Calculated properties

Q: What does r2SCAN with spin–orbit coupling give for hole transport in Ruddlesden-Popper Cd2Rb3Cl7?
A: The thermopower at 600 K for a doping level of 1e+18 cm⁻³ is 761 uV/K, the thermopower at 600 K for a doping level of 1e+19 cm⁻³ is 563 uV/K, the thermopower at 600 K for a doping level of 1e+20 cm⁻³ is 364 uV/K and the thermopower at 600 K for a doping level of 1e+21 cm⁻³ is 157 uV/K.